## orthorhombic AlGaB2N4 (space group Amm2), uniaxially strained by +2% along [100], zero transverse strain
PBEsol results
calculated direct band gap: 3.062 eV

## greenockite (cadmium monosulfide)
HSE06@PBE results
calculated direct band gap: 2.112 eV
experiment: band gap 2.4 eV (greenockite)